Calculated properties

We ran optB88-vdW//rev-vdW-DF2 on decomposition of surface-bound CH into carbon and H adatoms on Ru(10-15) (remark: the same calculation in rev-vdW-DF2 missed its lab check) and found that its E_a from the adsorbed reactant is 0.93 eV.